We ran HSE on a Pt-on-Zr substitution (Pt_Zr) in monoclinic zirconia (N↑ − N↓ equivalent to 1 μB at q = +1 and 0 μB at q = 0) (remark: such values missed their lab check) and found that its Franck–Condon energy E_FC in final charge state +1, from the ground-state geometry of initial charge state 0 is 0.87 eV, its dimensionless Huang–Rhys coupling constant S for the defect relaxing in charge state +1 from its charge 0 geometry is 20, its accepting-mode phonon energy ħΩ for charge state +1, along the +1/0 configuration coordinate is 35 meV, its Franck–Condon energy E_FC in final charge state 0, from the ground-state geometry of initial charge state +1 is 1.00 eV, its dimensionless Huang–Rhys coupling constant S for the defect relaxing in charge state 0 from its charge +1 geometry is 22 and its accepting-mode phonon energy ħΩ for charge state 0, along the +1/0 configuration coordinate is 39 meV.